{"formula": "CH3CH2OH(ads) → CH3CH2O(ads) + H(ads) on Me-amd-precovered (3.1 nm⁻²) Ru(0001)", "case": "1.59 nm² cell, Me-amd: N,N'-dimethylacetamidinate", "xc": "RPBE//rev-vdW-DF2", "remark": "the reactant is unbound in this method, so this means little", "ETS − EIS, with the adsorbed reactant as initial state [eV]": 1.15}
{"formula": "In-Ga-O in the amorphous phase (In:Ga at. ratio 2:1)", "case": "O atom (bonded to 3 In; 3.81 Å from the defect) at two interstitial H from a split H2 (charge 0; as one H on metal and a hydroxyl; the metals nearest to either H are In at 1.8 Å, Ga at 2.6 Å, In at 2.7 Å, In at 2.7 Å and In at 2.8 Å)", "xc": "DFT-r2SCAN", "remark": "not checked against measurements; a learned potential made the glass; with the core hole its sign may differ", "O 1s BE shift (initial state only) vs. mean O BE of the defect-free film [eV]": 0.07, "O 1s BE shift (initial state only, same atom, defective minus pristine) [eV]": 0.05}
{"formula": "amorphous indium gallium zinc oxide with an atomic ratio of In:Ga:Zn = 2:1:2", "case": "O atom (bonded to 1 In and 2 Zn; 2.72 Å from the defect) at interstitial H (charge -1; as a hydroxyl; nearest metals Zn at 2.6 Å, Zn at 2.7 Å, In at 2.7 Å, Ga at 3.0 Å and Zn at 3.2 Å)", "xc": "DFT-r2SCAN", "remark": "not checked against measurements; a learned potential made the glass; it may ionize in a larger cell; metals trap two of the electrons, and in HSE06 such forms are almost never as stable as charge +1; includes a lasting rearrangement of the glass; without the cell's charged background, about 0.2 eV higher per unit of positive charge; with the core hole its sign may differ", "O 1s BE shift (initial state only) vs. mean O BE of the defect-free film [eV]": -0.20, "O 1s BE shift (initial state only, same atom, defective minus pristine) [eV]": -0.43}
{"formula": "hydroxylated wurtzite ZnO(0001) (5.6 bridging OH/nm²)", "case": "F atom (bonded to Zn of the surface; accepting an H bond from O) of reacted NF3 (split into NO (with O from the slab, on O) and 3 × F (on Zn)), surface coverage 0.92 nm⁻²", "xc": "HSE06 ΔSCF on r²SCAN+rVV10 geometries", "remark": "its lab check passed, but had no case like this; the slab has an unscreened polarization field; the slab's own field lowers the top's lines by roughly 0.2 eV against the substrate's; other products may be lower", "F 1s core-level binding energy (CLBE, from the surface's pre-adsorption vacuum level, aligned to one measured peak) [eV]": 686.79}
{"formula": "the aqueous cleavage of the Si-C bond of SiF3-C2H5 (a cluster model of a low-k film, as made or after a plasma) by water", "case": "3 further explicit waters, in pure water, associative path", "xc": "PBE0-D3(BJ)/SMD//B3LYP-D4", "remark": "this method missed its lab check; in ωB97M-V/SMD it lies below a neighboring minimum, so is no barrier from that side", "ΔG‡(TS1) vs. separated reactants (Si–O formation, 25 °C) [kJ/mol]": 37.3}
{"formula": "amorphous indium gallium zinc oxide with an atomic ratio of In:Ga:Zn = 3:2:1", "case": "Zn atom (bonded to 5 O; 3.63 Å from the defect) at interstitial H (charge -1; as a hydroxyl; nearest metals Ga at 2.5 Å, Ga at 2.6 Å, Ga at 2.6 Å, In at 2.8 Å and In at 2.8 Å)", "xc": "DFT-r2SCAN", "remark": "such values missed their lab check; a learned potential made the glass; it may ionize in a larger cell; metals trap two of the electrons, and in HSE06 such forms are almost never as stable as charge +1; includes a lasting rearrangement of the glass", "QCC C_Q for Zn-67 [MHz]": -11.6, "asymmetry parameter of the nuclear quadrupole interaction": 0.37}
{"formula": "CHC(ads) → CH(ads) + C(ads) on Al-terminated NiAl(100)", "xc": "harmonic transition-state theory on RPBE//rev-vdW-DF2", "log10 of the forward rate coefficient in s⁻¹ at 200 °C": -2.5, "log10 of the forward rate coefficient in s⁻¹ at 300 °C": 0.2, "log10 of the forward rate coefficient in s⁻¹ at 400 °C": 2.1, "log10 of the site-normalized backward rate constant in s⁻¹ at unit coverages, 300 °C": -7.4}
{"formula": "4H-SiC", "sg": "P63mc", "case": "Cl on C's site next to interstitial N, 4H polytype, charge -1, spin 1/2, on the hexagonal site of C, about Cs symmetry, nucleus: Si with 3 C at 1.90 Å, 1 Cl at 1.94 Å and 3 Si at 2.51 Å, with the most spin", "xc": "r²SCAN on HSE06 geometries", "net spin within the atom's Voronoi cell [electrons]": 0.277}